Simulation summary

Calculations on LaYAg2O2 in Imma with SevenNet-l3i5 (machine-learned potential) yield a formation energy per atom of -1.9 eV per atom.